Calculated properties

Q: What does TASK on r²SCAN geometries give for cubic In<sub>2</sub>O<sub>3</sub> (Ia-3) doped with 1.9×10²¹ cm⁻³ Tl (6.25% of the In sites) (periodically repeated neutral dopants, site with 6 O neighbors and point symmetry 2, r2SCAN lattice constants of the pristine host, no SOC) (remark: not checked against measurements; another form is close in energy, and other methods may prefer it)?
A: The number of itinerant carriers in the host bands per dopant is 0.00.

Q: What does RPBE on rescaled rev-vdW-DF2 geometries give for Ir(211) (stepped surface) with Zn on one top-plane Ir site (remark: the same calculation in rev-vdW-DF2 missed its lab check on pure metals)?
A: The substitution energy of Zn for Ir relative to bulk Zn and bulk Ir is -1.21 eV and the E<sub>segr</sub> from a like site at 4.6 Å depth to this site (negative if exothermic) is -1.30 eV.

Q: What does r2SCAN give for a substitutional nitrogen impurity (N_O) in amorphous Ga<sub>2</sub>O<sub>3</sub> (O site, d(Ga–O) = 1.79, 1.86, 1.98 Å in the defect-free cell) (remark: a learned potential made the glass; not checked against measurements, and a related check on crystals missed; the RPA puts such levels lower in energy; one site in one model)?
A: The (+/−) level's depth below the conduction band minimum is 1.52 eV.

Q: What does HSE06 on r²SCAN geometries give for an In atom (bonded to 5 O; to 6 O without the defect; 3.90 Å from the defect) at an O vacancy holding one H (charge +1; as H on metal; the missing O was bonded to 1 In, 1 Ga and 2 Zn; nearest metals Ga at 1.7 Å, In at 2.2 Å, Zn at 2.9 Å, Zn at 3.0 Å and Zn at 3.0 Å) in amorphous indium gallium zinc oxide with an atomic ratio of In:Ga:Zn = 3:1:2 (remark: such values missed their lab check, which had only other elements; a learned potential made the glass; includes a lasting rearrangement of the glass)?
A: The ¹¹⁵In nuclear quadrupole coupling constant (C_Q) is -426 MHz.

Task: estimate the transition-state theory on optB88-vdW//r²SCAN+rVV10 result for the reaction Al(iBu)3 → AlC8H18* + C4H9* (Al(iBu)3 = triisobutylaluminium) on amorphous SiO2 with 4.1 OH per nm² (1.45 nm² cell, gas at 10 Pa) (remark: r2SCAN+rVV10 missed its lab check on sticking probabilities; one patch of a glass that a learned potential made; the product can fall back, so it assumes a further step that takes 1 s; the slab has a lower form; with estimated vibrations).
Answer: common logarithm of the net per-site reaction rate in s⁻¹ at 150 °C, competition from other reactions ignored -2.4, common logarithm of the net per-site reaction rate in s⁻¹ at 250 °C, competition from other reactions ignored 0.0, common logarithm of the net per-site reaction rate in s⁻¹ at 350 °C, competition from other reactions ignored -0.3 and common logarithm of the net per-site reaction rate in s⁻¹ at 450 °C, competition from other reactions ignored -1.1

Q: What does harmonic transition-state theory on RPBE//rev-vdW-DF2 give for the surface reaction Mo(NH<sub>3</sub>)F<sub>6</sub>(ads) → Mo(NH<sub>2</sub>)F<sub>6</sub>(ads) + H(ads) on the Mo/N-terminated (001) plane of β-Mo<sub>2</sub>N (remark: the barrier may be too low, as DFT didn't follow the whole path)?
A: The log10 of the rate constant of the forward reaction in s⁻¹ at 200 °C is -9.2, the log10 of the rate constant of the forward reaction in s⁻¹ at 300 °C is -5.7, the log10 of the rate constant of the forward reaction in s⁻¹ at 400 °C is -3.2 and the log10 of the backward rate constant in site⁻¹ s⁻¹ at 300 °C and unit coverages is -2.4.

Task: estimate the HSE06 (relaxed in HSE06) result for oxygen vacancy in low-density amorphous InGaZnO<sub>4</sub> (5.53 g/cm³) (E<sub>F</sub> at CBM, ½O<sub>2</sub> as reference state, 168-atom structure no. 3) (remark: a learned potential made the glass; not checked against measurements).
Answer: formation energy of the most favorable site in the +2 charge state 2.57 eV and formation energy of the most favorable site in the 0 charge state 2.59 eV

Task: estimate the PBE0-D3(BJ)/SMD//B3LYP-D4 with 12 explicit outer waters result for the aqueous equilibrium [Sc(H2O)7]³⁺ + F⁻ ⇌ [ScF(H2O)5]²⁺ + 2 H2O (remark: the same calculation in ωB97M-V/SMD missed its lab check; the method's mean absolute error on like measurements is 2.2 log units).
Answer: log₁₀ K<sub>bind</sub> (25 °C) 7.9

Task: estimate the r²SCAN+rVV10 result for Cl substituting for Ni at the coincidence interface of NiAl(110) with two sheets of graphene (most stable site, one solute atom per 1.04 nm², matched at 9:20 surface cells, rotated by 30°, graphene strained by 0.8% and -1.2%) (remark: an idealized interface, with no sites tried inside the graphene).
Answer: smallest Cl-Ni spacing around the Cl solute 2.27 angstrom, smallest Cl-Al spacing around the Cl solute 2.43 angstrom, smallest Cl-C spacing around the Cl solute 2.99 angstrom, Bader charge of solute Cl -0.87 e and site volume of the Cl solute from Voronoi tessellation 20.2 Å^3

Q: What does RPBE-D3//r²SCAN+rVV10 give for HBr adsorbed on chlorinated m-HfO<sub>2</sub>(-111) (2.3 nm⁻² terminal Cl, 6.9 nm⁻² bridging Cl) (molecular adsorbate, areal density 0.76 nm⁻²) (remark: not checked against measurements)?
A: The energy of adsorption, negative when adsorption is favorable is -0.26 eV.

Task: estimate the r2SCAN result for a Ga atom (bonded to 4 O; 3.05 Å from the defect) at interstitial H (charge -1; as a hydroxyl; nearest metals Ga at 2.4 Å, In at 2.7 Å, In at 2.8 Å, Ga at 3.1 Å and Zn at 3.4 Å) in amorphous indium gallium zinc oxide with an atomic ratio of In:Ga:Zn = 1:3:2 (remark: not checked against measurements; a learned potential made the glass; metals trap two of the electrons, and in HSE06 such forms are almost never as stable as charge +1; without the cell's charged background, about 0.2 eV higher per unit of positive charge; with the core hole its sign may differ).
Answer: Ga 1s binding energy shift without final-state effects, relative to the Ga average in the defect-free film -0.18 eV and defect-induced initial-state shift in the Ga 1s binding energy of the same atom 0.21 eV

Q: What does ωB97M-V//ωB97X-D3(BJ) give for the gas-phase dissociation Rh(Me-amd)(cod) → Rh(cod) + Me-amd (Me-amd: N,N'-dimethylacetamidinato, cod: 1,5-cyclooctadiene) (remark: not checked against measurements)?
A: The ΔE<sub>diss</sub>(0 K) is 3.81 eV.

Q: What does HSE06 on r²SCAN+rVV10 geometries give for magnesium-doped TiO<sub>2</sub> anatase (1 Mg in place of titanium and 1 vacant oxygen site in 12 formula units) (lowest-energy config. found, stress σ = 0) (remark: the same calculation in r2SCAN+rVV10 missed its lab check; these methods wrongly put other TiO2 phases below rutile)?
A: The total energy referenced to the rutile polymorph is -97.3 meV per formula unit.

Task: estimate the r²SCAN on HSE06 geometries result for Fe on Si's site in Si2N2O (Cmc21) (charge 0, spin 2, about C1 symmetry, nucleus: Si with 1 O at 1.62 Å and 3 N at 1.71 to 1.73 Å, 2.98 Å from the atom with the most spin) (remark: the isotropic part lacks core polarization).
Answer: isotropic ²⁹Si hyperfine parameter A<sub>iso</sub> -5.14 MHz and silicon-29 dipolar hyperfine coupling constant (A∥ − A<sub>iso</sub>)/2 -0.75 MHz

Task: estimate the HSE06 result for interstitial C in zinc-blende SiGe (F-43m) (an ordered alloy, net spin 0 μB at charge 0 and 1 μB at charge -1).
Answer: ΔQ (0/-1) 2.42 amu^½ Å and ΔR<sub>max</sub> between charge states 0 and -1 0.26 angstrom

Q: What does PBEsol give for polar orthorhombic ZrO<sub>2</sub> with both Ge substitution (6.25% of cation sites) and uncompensated O-site vacancies (1.56% of O sites) (σ = 0, one Zr<sub>30</sub>Ge<sub>2</sub>O<sub>63</sub> SQS supercell, coherent polarization reversal with polar/spacer layer exchange) (remark: the same calculation in r2SCAN+rVV10 missed its lab check; real films switch at far lower fields)?
A: The ideal coercive field from the steepest point of the switching energy profile, forward is 6.9 MV/cm and the intrinsic coercive field from max. dE/dP along the path, backward switching is 4.6 MV/cm.

Task: estimate the transition-state theory on PBE0-D3(BJ) with Lindemann falloff result for the gas-phase reaction SiH3N(C(CH3)(NCH(CH3)2))(CH(CH3)2) → HiPr-amd + SiH2 (HiPr-amd: N,N'-diisopropylacetamidine) (remark: the same calculation in ωB97M-V missed its lab check on main-group rates; the saddle lies below the separated products).
Answer: log10 of the upper limit to the rate constant in s⁻¹ at 300 °C in 100 Pa of N<sub>2</sub> -6.2

Q: What does r²SCAN + a Boltzmann size-effect model give for C40 TaSi2 (P6222) ((0001) top surface, current along [11-20], single crystal with fully diffuse surfaces) (remark: not checked against measurements; its bulk resistivity comes from a calculation that missed its lab check)?
A: The line resistivity at 295 K (5 nm CD, aspect ratio 1) is 64.7 micro-ohm cm, the line resistivity at 295 K (10 nm CD, aspect ratio 1) is 51.5 micro-ohm cm and the line resistivity at 295 K (20 nm CD, aspect ratio 1) is 44.4 micro-ohm cm.

Q: What does ωB97M-V//ωB97X-D3(BJ) give for the gas-phase dissociative ionization e⁻ + SnH3(NEt2) → SnH3 + NEt2⁺ (rearranged) + 2 e⁻ (remark: not checked against measurements)?
A: The thermodynamic threshold (T = 0 K) is 7.59 eV.

Task: estimate the r2SCAN result for antisite Si on the C sublattice in 4H-SiC (most favourable atomic arrangement for each defect charge) (remark: not checked against measurements).
Answer: relaxation volume in charge state 0 15.8 Å^3, slope of the defect formation energy versus biaxial strain in the (001) plane (tensile positive) for charge state 0 -405 meV/% and strain coefficient of the formation energy for uniaxial stress along [100], tension positive, charge state q = 0 -162 meV/%

Q: What does rev-vdW-DF2 give for the SiF<sub>3</sub>N(CH<sub>3</sub>)<sub>2</sub>* → SiF<sub>2</sub>N(CH<sub>3</sub>)<sub>2</sub>* + F* step on the Si-terminated RhSi(011) slab (MnP prototype, axes b < a < c) (remark: this method missed its lab check; the saddle is mainly another motion than the bond's breaking)?
A: The forward activation barrier from the adsorbed reactant is 0.24 eV and the TS energy vs. gas-phase reactant is -0.65 eV.

Q: What does rev-vdW-DF2 give for N2H4 adsorbed on Ru(0001) precovered with 0.6 cymene per nm² (1.59 nm² cell, cymene: p-cymene) (remark: this method missed its lab check on clean surfaces; the clean surface's cell may differ in width)?
A: The E<sub>ads</sub> − E<sub>ads</sub>(clean surface), positive if weaker is 0.27 eV.

Q: What does r2SCAN give for an O atom (bonded to 3 Ga at 1.86 to 1.90 Å) (the highest in coupling of 3 such) in amorphous oxide of Ga and Zn in the atomic ratio 5:1 (pristine, quenched model 2) (remark: such values missed their lab check; a learned potential made the glass)?
A: The oxygen-17 quadrupolar coupling C_Q is 5.50 MHz and the EFG asymmetry parameter η is 0.26.

Q: What does r²SCAN ΔSCF on r²SCAN+rVV10 geometries give for an O atom (bonded to C) of intact adsorbed CoCp(CO)2 on amorphous Al<sub>2</sub>O<sub>3</sub> with a surface OH density of 7.2 nm⁻² (adsorbate coverage of 0.90 per nm²) (remark: not checked against measurements; one small patch, and a learned potential made the glass; the surface is metastable, as it has a lower form)?
A: The core-level O 1s binding-energy shift (relative to O bonded to C in gaseous CoCp(CO)2) is 0.09 eV, the initial-state part of the O 1s shift (relative to O bonded to C in gaseous CoCp(CO)2) is 0.78 eV and the final-state (screening) part of the O 1s shift (relative to O bonded to C in gaseous CoCp(CO)2) is -0.69 eV.

Task: estimate the scalar-relativistic r²SCAN result for an isolated pair of neutral Mg and Rb atoms (lowest electronic state found).
Answer: highest occupied molecular orbital (HOMO) energy at r = 3 Å -2.42 eV, highest occupied molecular orbital (HOMO) energy at r = 3.25 Å -2.44 eV and highest occupied molecular orbital (HOMO) energy at r = 3.5 Å -2.47 eV

Q: What does HSE06 + Boltzmann transport with a constant mean free path give for Rh<sub>5</sub>Zr<sub>3</sub> (Cmcm) (r2SCAN-relaxed structure, b < c < a) (remark: the same calculation in r2SCAN missed its lab check)?
A: The apparent charge-carrier density from the modulus of the mean Hall constant at 295 K is 5.17 ×10²² cm⁻³ and the μ<sub>H</sub>/λ at 295 K (mean free path λ in nm) is 0.453 cm² V⁻¹ s⁻¹.

Q: What does LDA give for Mo-substituted orthorhombic Pca2_1 HfO<sub>2</sub> (Mo on 6.25% of cation sites) compensated by vacancies on 3.12% of cation sites (zero external stress, one Hf<sub>29</sub>Mo<sub>2</sub>O<sub>64</sub> SQS supercell, one domain, index 1 for the long axis and 3 for the polar axis, pointing along P relative to fluorite) (remark: not checked against measurements)?
A: The C<sub>44</sub> is 89 GPa, the C<sub>55</sub> is 94 GPa and the C<sub>66</sub> is 131 GPa.

Q: What does rev-vdW-DF2 give for atomic Cl adsorbed on Al-terminated θ-CuAl2(001) precovered with 21.9 Cu per nm² (1.46 nm² cell) (remark: the surface itself rearranges; the layer rearranges into a lower form than its reference; the layer has a lower arrangement that the search missed; the layer is metastable)?
A: The adsorbate-induced work function change is 0.10 eV and the highest harmonic vibrational frequency of the adsorbate is 222 cm^-1.

Task: estimate the ωB97X-D3(BJ) result for gaseous SbH2(vinyl)⁻ (doublet, anion of: dihydrido(vinyl)antimony) (remark: the ion is at best metastable).
Answer: highest spin population (Hirshfeld) on one monatomic H ligand of the Sb center 0.16 and Hirshfeld spin population on the ethenyl ligand 0.12

Task: estimate the HSE06 result for interstitial hydrogen in amorphous indium gallium zinc oxide (In:Ga:Zn = 10:1:1) (remark: a learned potential made the glass; not checked against measurements; the RPA puts such levels lower in energy; some of its traps are shallow in r2SCAN, and may ionise in a larger cell).
Answer: standard deviation of the (+1/-1) charge transition level over sites 0.26 eV and σ[ε(+1/-1)] over sites, any downhill hops included for each charge state 0.24 eV

Q: What does r2SCAN give for a recoiling C atom in C (Fd-3m) (184-atom simulation box at 0 K, one trajectory at recoil energy 42.8 eV, 4 bonded C neighbours, knock-on along [-1 -0.32 -0.49] at 54° to the direction towards one of them, C atom 2.9 Å forward along the recoil axis and 0.4 Å off it) (remark: not checked against measurements; run without spin, though a magnetic state lies lower)?
A: The total formation energy of the relaxed residual defects is 20.67 eV.

Task: estimate the binary-encounter-Bethe (BEB) theory on Hartree-Fock orbitals with an ωB97M-V threshold result for gaseous Zn(SMe) (name: (methanethiolato)zinc) (remark: not checked against measurements).
Answer: total ionisation cross section σ<sub>ion</sub> for 8 eV electrons 0.0304 Å², total ionisation cross section σ<sub>ion</sub> for 10 eV electrons 0.574 Å², total ionisation cross section σ<sub>ion</sub> for 12 eV electrons 1.52 Å², total ionisation cross section σ<sub>ion</sub> for 15 eV electrons 2.98 Å², total ionisation cross section σ<sub>ion</sub> for 20 eV electrons 5.20 Å² and total ionisation cross section σ<sub>ion</sub> for 30 eV electrons 7.95 Å²